Relaxed structures from a DFT study of interstitial Cu at the perfect screw dislocation in CdTe (F-43m)

They can include metastable forms and reference structures, such as a clean host or a free molecule. Learned potentials proposed many of the starting structures, and made any amorphous part.

The defect in the dipole's cell (Cd288CuTe288, charge -1), relaxed in r2SCAN:
577
Lattice="24.4714 -22.6404 2.3182 23.7863 22.6404 -2.3204 0 0 18.5481" pbc="T T T"
Te 14.303 10.775 -1.088
Cd 33.039 11.88 -0.876
Cd 30.334 8.116 -0.801
Cd 17.003 11.622 -0.804
Te 17.052 14.436 -0.806
Te 27.675 7.125 -0.671
Cd 22.309 7.973 -0.657
Te 30.357 10.944 -0.711
Te 22.331 10.807 -0.639
Cd 24.991 11.795 -0.61
Cd 19.656 15.498 -0.474
Cd 27.653 15.613 -0.502
Te 24.994 14.626 -0.447
Te 19.629 18.323 -0.155
Te 27.594 18.439 -0.209
Cd 22.265 19.326 -0.11
Te 2.28 -0.458 0.264
Cd 4.936 0.52 0.301
Cd 45.125 0.401 0.391
Cd 14.446 -3.31 0.473
Te 10.294 -0.434 0.515
Te 42.48 -0.621 0.551
Te 4.9 3.347 0.56
Cd 39.752 4.189 0.836
Cd 7.567 4.294 0.751
Te 7.574 7.13 0.802
Te 36.425 -4.191 0.98
Cd 37.131 0.356 0.972
Te 39.74 7.028 1.011
Cd 36.162 -6.99 1.133
Te 37.079 3.22 1.099
Cd 10.261 8.015 1.076
Cd 12.963 11.724 1.209
Te 12.944 3.238 1.286
Cd 34.38 8.083 1.284
Cd 11.928 -6.948 1.423
Cd 12.917 0.402 1.401
Te 15.628 6.983 1.363
Te 34.376 10.915 1.42
Cd 15.631 4.146 1.528
Cd 31.653 4.375 1.505
Te 31.685 7.195 1.505
Te 18.341 10.719 1.53
Te 9.254 -7.926 1.632
Te 34.36 -0.294 1.563
Cd 18.312 7.89 1.559
Cd 29.001 11.861 1.62
Te 11.929 -4.115 1.733
Te 20.99 3.234 1.711
Te 29.009 3.37 1.71
Te 23.661 7.057 1.667
Cd 26.321 8.044 1.651
Te 26.339 10.876 1.704
Cd 20.991 11.727 1.684
Cd 34.105 -3.066 1.813
Te 18.338 -0.582 1.829
Cd 23.646 4.224 1.761
Te 21.004 14.559 1.831
Te 29.003 14.691 1.802
Cd 20.991 0.404 1.936
Cd 28.986 0.548 1.897
Cd 23.655 15.555 1.886
Cd 6.466 -3.218 1.994
Te 26.356 -0.467 1.993
Cd 26.246 19.374 2.137
Te 23.596 18.38 2.194
Te 23.833 -4.285 2.429
Cd 26.467 -3.279 2.393
Te 31.713 -4.24 2.463
Cd 18.507 -3.363 2.494
Te 6.282 -0.431 2.602
Cd 0.921 0.476 2.603
Te 46.52 -0.509 2.676
Te 21.293 -8.074 2.849
Te 29.349 -7.99 2.833
Cd 23.954 -7.108 2.762
Te 15.859 -4.304 2.798
Cd 8.93 0.54 2.839
Te 21.331 -19.401 2.942
Cd 23.998 -18.425 2.857
Te 26.683 -11.784 2.944
Cd 32.037 -7.086 2.93
Cd 41.111 0.327 2.906
Te 24.003 -15.588 2.977
Cd 26.672 -14.624 2.977
Cd 21.306 -10.907 2.985
Cd 29.355 -10.834 3.02
Cd 43.748 4.163 2.951
Cd 18.635 -14.686 3.112
Cd 15.93 -7.12 3.112
Te 41.077 3.185 3.127
Te 8.92 3.364 3.081
Te 18.635 -11.85 3.162
Te 34.739 -11.78 3.239
Cd 37.839 -3.342 3.249
Te 38.379 -0.541 3.346
Cd 38.407 8.019 3.348
Te 37.466 -8.079 3.447
Cd 35.75 4.252 3.423
Te 11.601 7.05 3.42
Cd 13.27 -10.796 3.528
Cd 11.598 4.207 3.572
Te 35.726 7.091 3.564
Te 14.303 10.775 3.553
Te 13.261 -7.96 3.699
Cd 14.29 7.939 3.662
Cd 40.183 -7.293 3.789
Te 14.295 -0.661 3.837
Te 33.031 3.452 3.795
Cd 30.333 8.117 3.835
Cd 17 11.63 3.843
Cd 33.039 11.88 3.758
Cd 32.956 0.649 3.872
Te 16.963 3.183 3.872
Te 19.652 6.979 3.895
Te 30.356 10.944 3.925
Te 17.034 14.457 3.852
Cd 7.893 -7.002 3.975
Cd 19.631 4.144 4.018
Cd 27.653 4.297 4.027
Te 27.675 7.126 3.966
Cd 22.311 7.97 3.985
Te 22.331 10.805 4.006
Cd 24.991 11.794 4.031
Cd 16.942 0.337 4.105
Te 25.002 3.302 4.087
Cd 27.65 15.612 4.139
Cd 10.469 -3.167 4.172
Te 30.353 -0.402 4.222
Te 24.991 14.626 4.198
Cd 19.663 15.488 4.154
Te 40.204 -4.515 4.299
Te 7.823 -4.167 4.278
Te 22.358 -0.525 4.28
Cd 25.001 0.475 4.296
Te 27.593 18.438 4.433
Cd 42.788 -3.345 4.489
Te 19.609 18.319 4.496
Cd 22.257 19.321 4.532
Te 27.793 -4.249 4.74
Cd 22.494 -3.333 4.731
Te 19.851 -4.319 4.827
Cd 30.388 -3.187 4.751
Te 2.28 -0.458 4.9
Cd 4.936 0.521 4.938
Cd 45.144 0.414 5.025
Te 25.312 -8.036 5.092
Cd 27.977 -7.073 5.129
Cd 14.447 -3.31 5.111
Te 25.359 -19.335 5.165
Cd 28.025 -18.365 5.201
Cd 19.944 -7.138 5.163
Te 42.477 -0.586 5.196
Te 10.295 -0.433 5.152
Te 4.901 3.348 5.198
Te 28.032 -15.528 5.298
Cd 22.645 -14.674 5.299
Te 22.656 -11.835 5.301
Cd 25.324 -10.873 5.256
Te 33.456 -7.937 5.298
Te 19.975 -15.636 5.416
Cd 30.705 -14.572 5.427
Te 30.727 -11.728 5.354
Te 17.279 -8.072 5.422
Cd 7.567 4.295 5.389
Te 7.575 7.132 5.44
Cd 17.289 -10.903 5.49
Cd 33.415 -10.796 5.528
Cd 39.77 4.207 5.466
Te 39.746 7.044 5.645
Cd 36.168 -7.106 5.747
Te 36.423 -4.243 5.71
Cd 37.086 0.52 5.669
Cd 10.263 8.018 5.713
Te 14.606 -11.785 5.818
Te 37.063 3.342 5.758
Te 12.945 3.241 5.923
Cd 34.386 8.072 5.897
Cd 12.965 11.724 5.852
Cd 12.917 0.404 6.038
Te 15.629 6.988 6.002
Te 34.378 10.907 6.048
Cd 11.928 -6.947 6.059
Cd 31.663 4.365 6.124
Te 31.691 7.186 6.134
Te 34.342 -0.229 6.198
Cd 15.632 4.15 6.166
Cd 18.308 7.912 6.201
Te 18.33 10.745 6.185
Te 9.255 -7.925 6.268
Te 29.014 3.371 6.342
Te 23.664 7.055 6.306
Cd 26.324 8.042 6.29
Te 26.342 10.875 6.342
Cd 20.988 11.733 6.324
Cd 29.003 11.86 6.258
Te 11.93 -4.115 6.37
Cd 34.089 -2.973 6.393
Te 20.993 3.232 6.351
Cd 23.649 4.223 6.4
Te 29.005 14.69 6.439
Te 18.34 -0.581 6.467
Cd 28.989 0.552 6.525
Te 20.986 14.566 6.477
Cd 23.643 15.555 6.527
Cd 6.466 -3.218 6.633
Te 26.359 -0.466 6.629
Cd 20.993 0.402 6.576
Cu 40.066 -4.568 6.748
Te 23.585 18.38 6.837
Cd 26.238 19.373 6.775
Cd 26.46 -3.277 7.037
Te 23.83 -4.285 7.068
Te 31.752 -4.232 7.086
Cd 18.509 -3.363 7.133
Te 6.282 -0.43 7.239
Cd 0.922 0.474 7.239
Te 46.518 -0.512 7.313
Cd 23.955 -7.108 7.399
Te 15.861 -4.304 7.436
Cd 23.998 -18.421 7.492
Te 21.294 -8.072 7.485
Te 29.357 -7.982 7.468
Cd 8.931 0.541 7.476
Te 21.328 -19.393 7.574
Te 24.003 -15.585 7.613
Cd 26.673 -14.621 7.614
Te 26.686 -11.78 7.58
Cd 21.309 -10.904 7.621
Cd 32.047 -7.087 7.572
Cd 41.104 0.353 7.571
Cd 18.641 -14.677 7.746
Cd 29.357 -10.828 7.657
Cd 15.93 -7.12 7.748
Te 8.921 3.366 7.718
Te 18.637 -11.843 7.798
Te 41.079 3.206 7.765
Te 34.74 -11.775 7.877
Cd 37.881 -3.249 7.944
Te 38.356 -0.465 7.995
Cd 38.414 8.029 7.986
Te 37.472 -8.073 8.093
Cd 35.724 4.312 8.096
Te 11.603 7.055 8.058
Cd 13.269 -10.797 8.162
Cd 11.599 4.212 8.209
Te 35.72 7.139 8.21
Te 14.305 10.784 8.193
Te 13.262 -7.96 8.334
Cd 14.292 7.946 8.301
Te 33.021 3.466 8.438
Cd 33.044 11.874 8.388
Cd 40.178 -7.228 8.453
Te 14.295 -0.66 8.473
Cd 32.932 0.666 8.534
Te 16.963 3.185 8.509
Te 19.653 6.983 8.528
Cd 30.342 8.11 8.467
Cd 16.986 11.69 8.492
Te 16.986 14.519 8.537
Cd 7.894 -7.002 8.612
Te 27.681 7.124 8.602
Cd 22.312 7.973 8.621
Te 22.332 10.807 8.642
Te 30.361 10.938 8.559
Cd 16.942 0.34 8.742
Te 25.008 3.301 8.725
Cd 19.631 4.147 8.653
Cd 27.661 4.295 8.664
Cd 24.992 11.794 8.668
Cd 10.468 -3.166 8.809
Te 24.99 14.626 8.832
Cd 19.636 15.497 8.801
Cd 27.65 15.613 8.775
Te 7.822 -4.168 8.916
Te 22.365 -0.526 8.918
Te 30.343 -0.406 8.858
Cd 25.009 0.475 8.935
Cd 42.777 -3.34 9.148
Te 27.588 18.438 9.07
Te 40.169 -4.476 9.189
Te 19.6 18.326 9.15
Cd 22.247 19.322 9.18
Te 27.807 -4.246 9.373
Cd 22.499 -3.332 9.374
Cd 30.407 -3.193 9.381
Te 19.855 -4.316 9.466
Te 2.28 -0.458 9.536
Cd 4.937 0.521 9.574
Te 25.316 -8.033 9.729
Cd 14.447 -3.309 9.747
Cd 45.151 0.422 9.663
Te 25.357 -19.336 9.8
Cd 28.024 -18.365 9.837
Cd 19.948 -7.135 9.801
Cd 27.981 -7.071 9.767
Te 42.484 -0.577 9.835
Te 10.295 -0.432 9.789
Te 4.902 3.348 9.833
Cd 19.97 -18.469 9.91
Te 28.032 -15.528 9.935
Cd 22.649 -14.669 9.937
Te 22.659 -11.831 9.938
Cd 25.326 -10.87 9.893
Te 33.453 -7.94 9.94
Te 30.727 -11.727 9.991
Cd 7.569 4.297 10.025
Te 19.977 -15.629 10.053
Cd 30.705 -14.571 10.064
Cd 17.293 -10.897 10.127
Te 17.282 -8.066 10.059
Cd 39.773 4.221 10.112
Te 7.578 7.134 10.076
Cd 33.414 -10.801 10.17
Te 36.391 -4.237 10.289
Cd 37.069 0.565 10.342
Te 39.749 7.056 10.284
Cd 36.159 -7.107 10.395
Te 37.059 3.379 10.405
Cd 10.265 8.025 10.351
Te 14.609 -11.775 10.455
Cd 12.971 11.74 10.491
Te 12.945 3.243 10.559
Te 15.628 6.992 10.641
Cd 34.381 8.09 10.554
Cd 11.929 -6.948 10.695
Cd 12.917 0.406 10.674
Te 34.377 10.922 10.691
Te 34.332 -0.211 10.848
Cd 15.632 4.153 10.803
Cd 31.661 4.371 10.776
Te 31.69 7.191 10.777
Cd 18.307 7.917 10.831
Te 18.329 10.75 10.808
Te 9.257 -7.93 10.902
Te 23.667 7.056 10.941
Cd 26.327 8.042 10.924
Cd 29.008 11.857 10.892
Te 11.93 -4.115 11.005
Cd 34.083 -2.953 11.047
Te 20.995 3.232 10.983
Te 29.015 3.368 10.983
Cd 23.65 4.224 11.035
Te 26.346 10.874 10.976
Cd 20.988 11.736 10.96
Te 18.34 -0.58 11.103
Te 20.989 14.567 11.106
Te 29.008 14.688 11.073
Cd 20.993 0.403 11.209
Cd 28.997 0.548 11.174
Cd 23.644 15.558 11.161
Cd 6.462 -3.219 11.27
Te 26.366 -0.468 11.269
Cd 26.233 19.373 11.413
Te 23.581 18.381 11.48
Te 23.846 -4.281 11.706
Te 31.755 -4.233 11.725
Cd 26.483 -3.279 11.68
Cd 18.508 -3.361 11.769
Te 46.523 -0.508 11.949
Te 6.281 -0.431 11.877
Cd 0.926 0.476 11.876
Cd 23.961 -7.104 12.037
Cd 24.002 -18.418 12.13
Te 21.3 -8.068 12.123
Te 29.357 -7.98 12.106
Te 15.86 -4.302 12.072
Cd 8.93 0.541 12.113
Te 21.332 -19.387 12.212
Te 24.006 -15.582 12.25
Te 26.687 -11.778 12.217
Cd 32.049 -7.089 12.22
Cd 41.096 0.345 12.215
Cd 26.675 -14.618 12.251
Cd 21.314 -10.9 12.259
Cd 29.358 -10.826 12.295
Cd 18.646 -14.67 12.385
Te 18.641 -11.836 12.435
Cd 15.932 -7.118 12.386
Te 41.08 3.204 12.401
Te 8.92 3.365 12.354
Te 34.745 -11.769 12.517
Cd 37.847 -3.282 12.519
Te 38.354 -0.481 12.61
Cd 38.415 8.033 12.627
Te 37.468 -8.057 12.736
Te 11.602 7.055 12.694
Cd 13.272 -10.792 12.801
Cd 11.598 4.211 12.845
Cd 35.727 4.314 12.76
Te 14.298 10.789 12.835
Te 35.721 7.142 12.857
Cd 14.289 7.952 12.939
Te 13.263 -7.956 12.972
Cd 33.042 11.879 13.034
Te 14.295 -0.66 13.109
Te 16.963 3.184 13.144
Te 33.023 3.468 13.085
Cd 30.339 8.114 13.109
Cd 16.983 11.682 13.116
Cd 40.139 -7.122 13.164
Cd 7.897 -7.005 13.246
Cd 32.946 0.666 13.211
Te 19.656 6.977 13.153
Te 27.68 7.125 13.239
Te 30.36 10.941 13.198
Te 17.008 14.508 13.152
Cd 19.632 4.143 13.285
Cd 27.658 4.296 13.302
Cd 22.312 7.973 13.255
Te 22.335 10.807 13.275
Cd 24.994 11.794 13.301
Cd 10.47 -3.167 13.444
Cd 16.941 0.339 13.378
Te 25.006 3.302 13.361
Cd 19.646 15.512 13.428
Cd 27.653 15.611 13.408
Te 7.825 -4.17 13.549
Te 30.355 -0.408 13.505
Te 24.995 14.625 13.463
Te 22.363 -0.525 13.553
Cd 25.006 0.476 13.57
Te 27.596 18.437 13.701
Te 40.129 -4.348 13.774
Cd 42.759 -3.313 13.796
Te 19.583 18.328 13.785
Cd 22.226 19.325 13.818
Te 27.832 -4.24 14.018
Cd 22.498 -3.331 14.004
Cd 30.442 -3.194 14.04
Te 19.855 -4.315 14.101
Te 2.278 -0.458 14.175
Cd 4.935 0.519 14.213
Cd 45.16 0.431 14.299
Te 25.361 -19.334 14.437
Te 25.321 -8.029 14.367
Cd 19.948 -7.135 14.437
Cd 27.986 -7.066 14.407
Cd 14.446 -3.309 14.384
Te 10.294 -0.434 14.426
Cd 28.027 -18.365 14.474
Cd 25.33 -10.866 14.531
Te 42.496 -0.548 14.479
Te 4.901 3.347 14.471
Cd 19.969 -18.468 14.55
Te 28.032 -15.528 14.572
Cd 22.651 -14.667 14.574
Te 22.662 -11.828 14.575
Te 30.724 -11.729 14.629
Te 33.443 -7.944 14.586
Te 19.98 -15.627 14.69
Cd 30.705 -14.572 14.701
Te 17.283 -8.065 14.696
Cd 7.567 4.295 14.663
Te 7.576 7.131 14.713
Cd 17.294 -10.895 14.765
Cd 33.41 -10.801 14.811
Cd 39.78 4.219 14.751
Te 36.385 -4.259 14.916
Te 39.751 7.055 14.921
Cd 36.148 -7.105 15.046
Cd 37.138 0.541 15.007
Te 37.075 3.358 15.049
Cd 10.264 8.021 14.988
Te 14.609 -11.772 15.093
Cd 12.962 11.765 15.13
Te 12.944 3.24 15.195
Cd 34.381 8.085 15.202
Cd 11.93 -6.947 15.334
Cd 12.916 0.404 15.311
Te 15.628 6.986 15.273
Te 34.377 10.918 15.333
Cd 15.631 4.149 15.438
Cd 31.659 4.372 15.42
Te 31.687 7.193 15.417
Te 18.34 10.729 15.422
Te 9.256 -7.926 15.542
Te 34.373 -0.189 15.51
Cd 18.311 7.9 15.459
Cd 29.004 11.859 15.53
Te 11.93 -4.114 15.643
Te 20.993 3.232 15.619
Te 29.012 3.371 15.621
Te 23.664 7.055 15.577
Cd 26.324 8.043 15.561
Te 26.343 10.875 15.614
Cd 20.988 11.741 15.591
Te 18.339 -0.581 15.739
Cd 23.648 4.223 15.671
Te 20.995 14.571 15.736
Te 29.006 14.69 15.71
Cd 34.171 -2.925 15.804
Cd 20.992 0.402 15.846
Cd 28.991 0.55 15.809
Cd 23.649 15.555 15.792
Cd 6.468 -3.22 15.903
Te 26.36 -0.466 15.904
Cd 26.246 19.375 16.042
Te 23.597 18.38 16.099
Te 23.838 -4.282 16.339
Cd 38.805 -3.523 16.303
Cd 26.471 -3.278 16.305
Te 31.804 -4.213 16.382
Cd 18.508 -3.363 16.405
Te 6.281 -0.432 16.513
Cd 0.92 0.474 16.516
Te 46.518 -0.507 16.59
Te 29.365 -7.972 16.746
Cd 23.959 -7.105 16.672
Te 15.86 -4.303 16.709
Cd 8.93 0.539 16.749
Te 21.34 -19.377 16.848
Cd 24.009 -18.412 16.766
Te 21.298 -8.068 16.759
Te 24.009 -15.576 16.887
Cd 26.679 -14.613 16.888
Te 26.692 -11.773 16.855
Cd 21.313 -10.901 16.895
Cd 29.363 -10.818 16.934
Cd 32.057 -7.074 16.872
Cd 41.079 0.368 16.862
Cd 18.648 -14.671 17.022
Cd 15.931 -7.119 17.024
Te 41.094 3.216 17.042
Te 8.919 3.363 16.991
Te 18.641 -11.838 17.073
Te 34.744 -11.775 17.153
Te 38.446 -0.687 17.152
Te 11.6 7.048 17.331
Cd 38.414 8.024 17.266
Cd 13.271 -10.794 17.441
Te 37.468 -8.048 17.387
Cd 35.738 4.289 17.405
Cd 11.598 4.206 17.482
Te 35.724 7.12 17.498
Te 13.262 -7.958 17.61
Cd 14.288 7.941 17.572
Te 14.294 -0.661 17.746
Te 33.022 3.467 17.726
Cd 40.176 -7.119 17.755
Te 16.963 3.182 17.781
Te 19.653 6.977 17.793
Cd 7.895 -7.003 17.885
Cd 32.945 0.666 17.851
Cd 19.631 4.142 17.923
Cd 27.655 4.296 17.939
Cd 16.941 0.337 18.015
Te 25.002 3.302 17.998
Cd 10.469 -3.167 18.082
Te 30.346 -0.402 18.139
Te 7.824 -4.168 18.187
Te 22.36 -0.525 18.19
Cd 25.004 0.475 18.206
Cd 42.633 -3.446 18.433
Te 40.05 -4.465 18.573
Te 27.807 -4.246 18.645
Cd 22.496 -3.332 18.641
Cd 30.408 -3.191 18.649
Te 19.853 -4.318 18.738
Te 25.315 -8.032 19.003
Cd 27.98 -7.07 19.042
Te 25.359 -19.335 19.075
Cd 28.025 -18.365 19.111
Cd 19.946 -7.137 19.074
Cd 19.983 -18.465 19.19
Te 28.033 -15.528 19.209
Cd 22.652 -14.667 19.212
Te 22.66 -11.829 19.213
Cd 25.327 -10.868 19.167
Te 33.469 -7.935 19.222
Te 19.981 -15.626 19.328
Cd 30.706 -14.57 19.337
Te 30.729 -11.727 19.265
Te 17.281 -8.069 19.334
Cd 17.292 -10.9 19.403
Cd 33.416 -10.789 19.44
Te 14.608 -11.78 19.731
